Simulation summary

TiHfBS (R3m) / r2SCAN+rVV10 / (ρλ)_ab: 11.71 10⁻¹⁶ Ω m² / c-axis resistivity–mean free path product: 45.93 10⁻¹⁶ Ω m²
AlB2-type YSi2, uniaxial [0001] strain of -0.8% / PET-MAD-S 1.6 (machine-learned potential) / E_strain: 0.490 meV per atom / applied uniaxial stress (σ > 0 for tension): -1.051 GPa